Calculated properties

NiPtFe2 in I4/mmm, tetragonal by GGA-PBEsol => density 12.51 g/cm³, mean distance to the nearest neighbour 2.570 Å, lattice constant a 3.635 Å, lattice constant c 7.345 Å, mean distance from the Pt site to its 12 nearest neighbours 2.579 Å
Nb2CaBaO6 in P4mm, tetragonal by GGA-PBE => density 5.585 g/cm³, mean distance to the nearest neighbour 2.168 Å, lattice constant a 5.786 Å, lattice constant c 4.079 Å, mean distance from the Nb site to its 5 nearest neighbours 2.043 Å
GaKF4 in I-4m2, tetragonal by LDA => density 3.571 g/cm³, mean distance to the nearest neighbour 1.919 Å, lattice constant a 7.195 Å, lattice constant c 3.321 Å, mean distance from the K site to its 8 nearest neighbours 2.635 Å
AlGaInScN4 in P1, triclinic, ordered, space group P1, 56% unlike pairs by GGA-PBE => density 4.937 g/cm³, mean distance to the nearest neighbour 1.981 Å, lattice constant a 6.325 Å, lattice constant b 6.728 Å, lattice constant c 8.594 Å